Calculated properties

| compound | space group | theory | result |
|---|---|---|---|
| LaNiCu2 | Cmcm | r2SCAN | main component V$_{zz}$ of the EFG tensor at La 6.96 ×10²¹ V/m²; La quadrupolar asymmetry parameter η$_Q$ 0.03; magnitude of the La quadrupole coupling constant 34.7 MHz; maximum lanthanum nuclear quadrupole resonance (NQR) frequency 7.43 MHz; main component V$_{zz}$ of the EFG tensor at Ni 8.22 ×10²¹ V/m²; Ni quadrupolar asymmetry parameter η$_Q$ 0.07 |
| Cu$_3$O$_5$B | P2$_1$/c, monoclinic | r2SCAN | main component V$_{zz}$ of the EFG tensor at B 2.48 ×10²¹ V/m²; B quadrupolar asymmetry parameter η$_Q$ 0.05; magnitude of the B quadrupole coupling constant 2.44 MHz; maximum boron nuclear quadrupole resonance (NQR) frequency 1.22 MHz |